First-principles data

Calculations on the etch step (*O)SiF3 + *Si-F → *O-*Si + SiF4(g) (SiF4 leaving, with a neighbour's F; once the site has reacted with 1 HF) on α-quartz SiO₂(0001) surface with 9.7 F atoms/nm² (periodic slab with a lateral area of 1.44 nm²) with RPBE//r2SCAN+rVV10 (remark: r2SCAN+rVV10 missed its lab check on desorption; a better way to the gas may need less) yield an energy required to desorb the volatile reaction product of -0.13 eV.